Formula & System & Theory & Remark & Result \\
\hline
amorphous In-Ga-Zn-O (In:Ga:Zn = 3:1:1) & In atom (bonded to 5 O; to 6 O without the defect; 2.62 Å from the defect) at an O vacancy holding one H (charge +1; as H on metal; the missing O was bonded to 4 In; nearest metals In at 2.1 Å, In at 2.2 Å, In at 2.6 Å, In at 2.6 Å and In at 3.7 Å) & HSE06 on r2SCAN geometries & such values missed their lab check, which had only other elements; a learned potential made the glass & QCC C_Q for In-115 -212 MHz \\
amorphous In-Zn oxide (In:Zn = 1:3) & In atom (bonded to 5 O; 3.26 Å from the defect) at an O vacancy (charge +2; the missing O was bonded to 1 In and 3 Zn; nearest metals Zn at 2.1 Å, Zn at 2.1 Å, In at 2.5 Å, Zn at 2.8 Å and In at 3.3 Å) & r2SCAN & such values missed their lab check, which had only other elements; a learned potential made the glass & QCC C_Q for In-115 -89 MHz; η$_Q$ 0.65 \\